Simulation summary

| Compound | Symmetry | Theory | Remark | TiS$_{2}$–NbS$_{2}$ mixing energy (P-3m1 endmembers as reference) [meV atom⁻¹] |
|---|---|---|---|---|
| titanium niobium sulfide Ti$_{3}$NbS$_{8}$ | P-3m1 | HSE06+D3(BJ) | doubtful: it includes the strain energy of another functional's geometry | 8.405 |